Crystal & System & Functional & Remark & Result \\
\hline
reaction SiClOC(CH3)(CHC(CH3)(O))* → acac* + SiCl* on Ni/Si-terminated NiSi(010) (axes b < a < c) & acac: acetylacetonate & harmonic transition-state theory on optB88-vdW//rev-vdW-DF2 & the same calculation in rev-vdW-DF2 missed its lab check on barriers & log10 of the forward rate constant in s⁻¹ (200 °C) 10.2; log10 of the forward rate constant in s⁻¹ (300 °C) 10.8; log10 of the forward rate constant in s⁻¹ (400 °C) 11.2; log10 of the backward rate constant in s⁻¹ (300 °C, per site at unit coverages) 8.1 \\
bond scission of adsorbed CH$_{2}$NCH$_{2}$ that gives CH$_{2}$NCH* and H* on copper (111) & - & harmonic transition-state theory on optB88-vdW//rev-vdW-DF2 & the same calculation in rev-vdW-DF2 missed its lab check on barriers & log10 of the forward rate constant in s⁻¹ (200 °C) 1.8; log10 of the forward rate constant in s⁻¹ (300 °C) 3.9; log10 of the forward rate constant in s⁻¹ (400 °C) 5.4; log10 of the backward rate constant in s⁻¹ (300 °C, per site at unit coverages) 8.7 \\
CH$_{3}$CH(CH$_{3}$)NCHCHNC(CH)CH$_{3}$* → CH$_{3}$C(CH)NCHCHNC(CH$_{3}$)CH$_{3}$* + H* on Al/Ni-terminated NiAl(110) & - & harmonic transition-state theory on optB88-vdW//rev-vdW-DF2 & the same calculation in rev-vdW-DF2 missed its lab check on barriers & log10 of the forward rate constant in s⁻¹ (200 °C) 4.2; log10 of the forward rate constant in s⁻¹ (300 °C) 5.8; log10 of the forward rate constant in s⁻¹ (400 °C) 6.9; log10 of the backward rate constant in s⁻¹ (300 °C, per site at unit coverages) 6.8 \\
reaction Mo(NH3)(Cp)* → Mo(NH2)(Cp)* + H* on Mo/N-terminated β-Mo2N(001) & - & harmonic transition-state theory on optB88-vdW//rev-vdW-DF2 & the same calculation in rev-vdW-DF2 missed its lab check on barriers & log10 of the forward rate constant in s⁻¹ (200 °C) 11.4; log10 of the forward rate constant in s⁻¹ (300 °C) 11.6; log10 of the forward rate constant in s⁻¹ (400 °C) 11.7; log10 of the backward rate constant in s⁻¹ (300 °C, per site at unit coverages) -0.7 \\
Al(CH$_{3}$)$_{3}$Cl* → Al(CH$_{3}$)$_{2}$Cl* + CH$_{3}$* on W(110) & - & harmonic transition-state theory on r2SCAN+rVV10//rev-vdW-DF2 & the same calculation in rev-vdW-DF2 missed its lab check on barriers; a bond is so stretched that an adsorbate may be little more than its pieces; the barrier may be far too high, as the path may not begin at the reactant's lowest pose; the path may not begin at the reactant's pose & log10 of the forward rate constant in s⁻¹ (200 °C) -4.6; log10 of the forward rate constant in s⁻¹ (300 °C) -1.4; log10 of the forward rate constant in s⁻¹ (400 °C) 1.0 \\
CH$_{3}$NH$_{2}$* fragmentation step giving CH$_{3}$* + NH$_{2}$* on a TiN(100) slab with an N/Ti mixed termination & - & harmonic transition-state theory on rev-vdW-DF2 & this method missed its lab check on barriers & log10 of the forward rate constant in s⁻¹ (200 °C) -6.6; log10 of the forward rate constant in s⁻¹ (300 °C) -3.0; log10 of the forward rate constant in s⁻¹ (400 °C) -0.5; log10 of the backward rate constant in s⁻¹ (300 °C, per site at unit coverages) -3.4; log10 of the reaction probability per collision from the gas (300 °C) -11.4 \\
the reaction SiH2SiH2* → 2 SiH2* on Si-terminated NiSi2(111) & - & harmonic transition-state theory on rev-vdW-DF2 & this method missed its lab check on barriers & log10 of the forward rate constant in s⁻¹ (200 °C) 1.7; log10 of the forward rate constant in s⁻¹ (300 °C) 3.6; log10 of the forward rate constant in s⁻¹ (400 °C) 4.9; log10 of the backward rate constant in s⁻¹ (300 °C, per site at unit coverages) 7.0 \\
N(CH$_{3}$)$_{3}$* → CH$_{3}$N(CH$_{2}$)CH$_{3}$* + H* on Al/Sc-terminated Al$_{3}$Sc(111) & - & harmonic transition-state theory on RPBE//rev-vdW-DF2 & - & log10 of the forward rate constant in s⁻¹ (200 °C) -0.2; log10 of the forward rate constant in s⁻¹ (300 °C) 2.1; log10 of the forward rate constant in s⁻¹ (400 °C) 3.7; log10 of the backward rate constant in s⁻¹ (300 °C, per site at unit coverages) 3.3; log10 of the reaction probability per collision from the gas (300 °C) -13.2 \\
reaction MoO2Cl2* + SiCl3* → MoO2Cl* + SiCl4* on Si-terminated hexagonal MoSi2(10-11) & - & harmonic transition-state theory on r2SCAN+rVV10//rev-vdW-DF2 & the same calculation in rev-vdW-DF2 missed its lab check on barriers; the surface itself rearranges; close to its periodic image, so may depend on the cell's size; only an estimate, as no saddle converged; further bonds break past the saddle & log10 of the forward rate constant in s⁻¹ (200 °C, per site at unit coverages) 2.2; log10 of the forward rate constant in s⁻¹ (300 °C, per site at unit coverages) 4.0; log10 of the forward rate constant in s⁻¹ (400 °C, per site at unit coverages) 5.3; log10 of the backward rate constant in s⁻¹ (300 °C, per site at unit coverages) 6.6 \\
reaction Mo(C6H6)2* → Mo(cyclo[CCHCHCHCHCH])(C6H6)* + H* on Mo(110) precovered with 4.6 NH per nm² & in-plane cell area 1.75 nm² & harmonic transition-state theory on rev-vdW-DF2 & this method missed its lab check on clean surfaces' barriers; may be too fast, as any rise to the separated fragments isn't counted & log10 of the forward rate constant in s⁻¹ (200 °C) 5.3; log10 of the forward rate constant in s⁻¹ (300 °C) 6.7; log10 of the forward rate constant in s⁻¹ (400 °C) 7.7 \\
reaction Ni(CH2CHCH2)(Cp)* → Ni(cyclo[CCHCHCHCH])(CH2CHCH2)* + H* on Ni-terminated δ-Ni2Si(100) (axes b < a < c) & - & harmonic transition-state theory on optB88-vdW//rev-vdW-DF2 & the same calculation in rev-vdW-DF2 missed its lab check on barriers; close to its periodic image, so may depend on the cell's size; the barrier may be too low, as DFT didn't follow the whole path & log10 of the forward rate constant in s⁻¹ (200 °C) -1.3; log10 of the forward rate constant in s⁻¹ (300 °C) 1.3; log10 of the forward rate constant in s⁻¹ (400 °C) 3.1; log10 of the backward rate constant in s⁻¹ (300 °C, per site at unit coverages) 1.4; log10 of the reaction probability per collision from the gas (300 °C) 0.0 \\
ligand loss from adsorbed Ir(cyclo[C(CHCH$_{3}$)CHCHCHCH])(chd) to give Ir(chd)* and cyclo[C(CHCH$_{3}$)CHCHCHCH]* on Ir(111) & chd: 1,3-cyclohexadiene & harmonic transition-state theory on rev-vdW-DF2 & this method missed its lab check on barriers & log10 of the forward rate constant in s⁻¹ (200 °C) 8.4; log10 of the forward rate constant in s⁻¹ (300 °C) 9.5; log10 of the forward rate constant in s⁻¹ (400 °C) 10.2; log10 of the backward rate constant in s⁻¹ (300 °C, per site at unit coverages) 3.9 \\
reaction Al(Me-amd)(C2H5)* → Al(C2H5)* + Me-amd* on Al-terminated RuAl(100) & Me-amd: N,N'-dimethylacetamidinate & harmonic transition-state theory on r2SCAN+rVV10//rev-vdW-DF2 & the same calculation in rev-vdW-DF2 missed its lab check on barriers & log10 of the forward rate constant in s⁻¹ (200 °C) 5.5; log10 of the forward rate constant in s⁻¹ (300 °C) 7.1; log10 of the forward rate constant in s⁻¹ (400 °C) 8.2; log10 of the backward rate constant in s⁻¹ (300 °C, per site at unit coverages) 8.3 \\
dissociation of adsorbed cyclo[C(C(C)(CH$_{2}$))CCHC(CH$_{2}$)CHCH] into cyclo[C(C(C)(CH$_{2}$))CCC(CH$_{2}$)CHCH]* and H* on Ru(10$\bar{1}$5) & - & harmonic transition-state theory on optB88-vdW//rev-vdW-DF2 & the same calculation in rev-vdW-DF2 missed its lab check on barriers & log10 of the forward rate constant in s⁻¹ (200 °C) 8.9; log10 of the forward rate constant in s⁻¹ (300 °C) 9.7; log10 of the forward rate constant in s⁻¹ (400 °C) 10.2; log10 of the backward rate constant in s⁻¹ (300 °C, per site at unit coverages) 7.0 \\
cyclo[CH$_{2}$CH$_{2}$CH$_{2}$CH$_{2}$CH$_{2}$CH]* + * → cyclo[CH$_{2}$CH$_{2}$CH$_{2}$CH$_{2}$CHCH]* + H* over Co(0001) & - & harmonic transition-state theory on rev-vdW-DF2 & this method missed its lab check on barriers & log10 of the forward rate constant in s⁻¹ (200 °C) 11.1; log10 of the forward rate constant in s⁻¹ (300 °C) 11.4; log10 of the forward rate constant in s⁻¹ (400 °C) 11.7; log10 of the backward rate constant in s⁻¹ (300 °C, per site at unit coverages) 6.8 \\
reaction SiN(CH3)2* → N(CH3)2* + Si* on Si-terminated MnP-type RhSi(011) (axes b < a < c) & - & harmonic transition-state theory on rev-vdW-DF2 & this method missed its lab check on barriers & log10 of the forward rate constant in s⁻¹ (200 °C) 12.0; log10 of the forward rate constant in s⁻¹ (300 °C) 12.2; log10 of the forward rate constant in s⁻¹ (400 °C) 12.4; log10 of the backward rate constant in s⁻¹ (300 °C, per site at unit coverages) 10.2 \\
elementary step Al(CH$_{3}$)$_{2}$BrCl* + * → Al(CH$_{3}$)BrCl* + CH$_{3}$* on Al-terminated Al$_{3}$Ta(110) & - & harmonic transition-state theory on rev-vdW-DF2 & this method missed its lab check on barriers; only an estimate, as no saddle converged & log10 of the forward rate constant in s⁻¹ (200 °C) 2.1; log10 of the forward rate constant in s⁻¹ (300 °C) 3.8; log10 of the forward rate constant in s⁻¹ (400 °C) 4.9; log10 of the backward rate constant in s⁻¹ (300 °C, per site at unit coverages) -0.5 \\
C$_{2}$H$_{2}$* → CHC* + H* on Hf/N-terminated HfN(100) & - & harmonic transition-state theory on optB88-vdW//rev-vdW-DF2 & the same calculation in rev-vdW-DF2 missed its lab check on barriers; the program warned about an electronic state & log10 of the forward rate constant in s⁻¹ (200 °C) 4.1; log10 of the forward rate constant in s⁻¹ (300 °C) 5.7; log10 of the forward rate constant in s⁻¹ (400 °C) 6.8; log10 of the backward rate constant in s⁻¹ (300 °C, per site at unit coverages) 4.3 \\
elementary step CHCHCHCHCO* + O* → CCHCHCHCO* + OH* on Rh(111) & - & harmonic transition-state theory on r2SCAN+rVV10//rev-vdW-DF2 & the same calculation in rev-vdW-DF2 missed its lab check on barriers; the slab's lower magnetic state isn't used & log10 of the forward rate constant in s⁻¹ (200 °C, per site at unit coverages) -2.5; log10 of the forward rate constant in s⁻¹ (300 °C, per site at unit coverages) 0.3; log10 of the forward rate constant in s⁻¹ (400 °C, per site at unit coverages) 2.3; log10 of the backward rate constant in s⁻¹ (300 °C, per site at unit coverages) 1.4 \\
reaction C$_{2}$H$_{4}$* → CH$_{2}$CH* + H* on Ru/Si-terminated CsCl-type RuSi(110) & - & harmonic transition-state theory on optB88-vdW//rev-vdW-DF2 & the same calculation in rev-vdW-DF2 missed its lab check on barriers & log10 of the forward rate constant in s⁻¹ (200 °C) 3.3; log10 of the forward rate constant in s⁻¹ (300 °C) 4.9; log10 of the forward rate constant in s⁻¹ (400 °C) 6.0; log10 of the backward rate constant in s⁻¹ (300 °C, per site at unit coverages) 7.5; log10 of the reaction probability per collision from the gas (300 °C) -3.9 \\
TaNF$_{3}$* dissociation to TaNF$_{2}$* + F* over ε-TaN(10$\bar{1}$1) with N termination & - & harmonic transition-state theory on rev-vdW-DF2 & this method missed its lab check on barriers & log10 of the forward rate constant in s⁻¹ (200 °C) 7.7; log10 of the forward rate constant in s⁻¹ (300 °C) 8.6; log10 of the forward rate constant in s⁻¹ (400 °C) 9.2; log10 of the backward rate constant in s⁻¹ (300 °C, per site at unit coverages) 3.3 \\
reaction WBr5* + H* → WBr4* + HBr* on Si-terminated tetragonal WSi2(112) & - & harmonic transition-state theory on rev-vdW-DF2 & this method missed its lab check on barriers & log10 of the forward rate constant in s⁻¹ (200 °C, per site at unit coverages) -5.3; log10 of the forward rate constant in s⁻¹ (300 °C, per site at unit coverages) -1.9; log10 of the forward rate constant in s⁻¹ (400 °C, per site at unit coverages) 0.4 \\
AlI$_{3}$* → AlI$_{2}$* + I* on Al/Ir-terminated IrAl(110) & - & harmonic transition-state theory on optB88-vdW//rev-vdW-DF2 & the same calculation in rev-vdW-DF2 missed its lab check on barriers; it probably has a faster way to split & log10 of the forward rate constant in s⁻¹ (200 °C) 11.8; log10 of the forward rate constant in s⁻¹ (300 °C) 11.9; log10 of the forward rate constant in s⁻¹ (400 °C) 12.0; log10 of the backward rate constant in s⁻¹ (300 °C, per site at unit coverages) 12.1; log10 of the reaction probability per collision from the gas (300 °C) 0.0 \\
cleavage of hydrogen from surface-bound Si$_{2}$H$_{6}$, with SiH$_{3}$SiH$_{2}$ and H both staying adsorbed, on C54-TiSi$_{2}$(111) terminated by silicon & - & harmonic transition-state theory on r2SCAN+rVV10//rev-vdW-DF2 & the same calculation in rev-vdW-DF2 missed its lab check on barriers & log10 of the forward rate constant in s⁻¹ (200 °C) 11.8; log10 of the forward rate constant in s⁻¹ (300 °C) 11.9; log10 of the forward rate constant in s⁻¹ (400 °C) 12.0; log10 of the backward rate constant in s⁻¹ (300 °C, per site at unit coverages) 9.2; log10 of the reaction probability per collision from the gas (300 °C) 0.0 \\
reaction SiCH3* → CH3* + Si* on Si-terminated ZrSi2(021) (axes c < a < b) & - & harmonic transition-state theory on rev-vdW-DF2 & this method missed its lab check on barriers & log10 of the forward rate constant in s⁻¹ (200 °C) -5.3; log10 of the forward rate constant in s⁻¹ (300 °C) -2.2; log10 of the forward rate constant in s⁻¹ (400 °C) -0.1; log10 of the backward rate constant in s⁻¹ (300 °C, per site at unit coverages) -3.6 \\
CoCl(ad) + H(ad) → Co(ad) + HCl(ad) on Co/Si-terminated CoSi$_{2}$(110) & - & harmonic transition-state theory on rev-vdW-DF2 & this method missed its lab check on barriers & log10 of the forward rate constant in s⁻¹ (200 °C, per site at unit coverages) 5.7; log10 of the forward rate constant in s⁻¹ (300 °C, per site at unit coverages) 7.0; log10 of the forward rate constant in s⁻¹ (400 °C, per site at unit coverages) 7.9; log10 of the backward rate constant in s⁻¹ (300 °C, per site at unit coverages) 11.3 \\
reaction OH* → H* + O* on Sc/Si-terminated ScSi(010) (axes c < a < b) & - & harmonic transition-state theory on RPBE//rev-vdW-DF2 & the program warned about an electronic state & log10 of the forward rate constant in s⁻¹ (200 °C) 1.1; log10 of the forward rate constant in s⁻¹ (300 °C) 3.2; log10 of the forward rate constant in s⁻¹ (400 °C) 4.7; log10 of the backward rate constant in s⁻¹ (300 °C, per site at unit coverages) 1.3 \\
the reaction chain-C6* → CCCC* + C2* on Si-terminated NbSi2(10-12) & chain-C6: a chain of bare carbon atoms & harmonic transition-state theory on r2SCAN+rVV10//rev-vdW-DF2 & the same calculation in rev-vdW-DF2 missed its lab check on barriers & log10 of the forward rate constant in s⁻¹ (200 °C) 3.8; log10 of the forward rate constant in s⁻¹ (300 °C) 5.5; log10 of the forward rate constant in s⁻¹ (400 °C) 6.8; log10 of the backward rate constant in s⁻¹ (300 °C, per site at unit coverages) 2.7 \\
elementary step cyclo[CCHCH$_{2}$CHCHCHCHCH]* → cyclo[CCCH$_{2}$CHCHCHCHCH]* + H* over Si-terminated IrSi(011) (lattice parameters b < a < c) & - & harmonic transition-state theory on RPBE//rev-vdW-DF2 & - & log10 of the forward rate constant in s⁻¹ (200 °C) 11.2; log10 of the forward rate constant in s⁻¹ (300 °C) 11.8; log10 of the forward rate constant in s⁻¹ (400 °C) 12.3; log10 of the backward rate constant in s⁻¹ (300 °C, per site at unit coverages) 8.7 \\
the reaction Al(C2H5)3* → Al(C2H5)2* + C2H5* on Al-terminated γ-TiAl(110) & - & harmonic transition-state theory on r2SCAN+rVV10//rev-vdW-DF2 & the same calculation in rev-vdW-DF2 missed its lab check on barriers; it probably has a faster way to split; the slab's lower magnetic state isn't used; a reactant or product has no intact minimum & log10 of the forward rate constant in s⁻¹ (200 °C) 12.5; log10 of the forward rate constant in s⁻¹ (300 °C) 12.5; log10 of the forward rate constant in s⁻¹ (400 °C) 12.6; log10 of the reaction probability per collision from the gas (300 °C) 0.0 \\
cleavage of hydrogen from surface-bound AlH$_{2}$Cl, with AlHCl and H both staying adsorbed, on Al$_{3}$Ti(110) terminated by aluminum & - & harmonic transition-state theory on rev-vdW-DF2 & this method missed its lab check on barriers & log10 of the forward rate constant in s⁻¹ (200 °C) 9.7; log10 of the forward rate constant in s⁻¹ (300 °C) 10.4; log10 of the forward rate constant in s⁻¹ (400 °C) 10.8; log10 of the backward rate constant in s⁻¹ (300 °C, per site at unit coverages) 10.4; log10 of the reaction probability per collision from the gas (300 °C) 0.0 \\
elementary step *Al(CH$_{3}$CH(CH$_{2}$)CH$_{3}$)F$_{2}$ → *Al(CH$_{3}$CH(CH$_{2}$)CH$_{3}$)F + *F on CoAl(110) (Al/Co-terminated) & - & harmonic transition-state theory on RPBE//rev-vdW-DF2 & - & log10 of the forward rate constant in s⁻¹ (200 °C) 7.0; log10 of the forward rate constant in s⁻¹ (300 °C) 8.1; log10 of the forward rate constant in s⁻¹ (400 °C) 8.9; log10 of the backward rate constant in s⁻¹ (300 °C, per site at unit coverages) 11.5; log10 of the reaction probability per collision from the gas (300 °C) -4.0 \\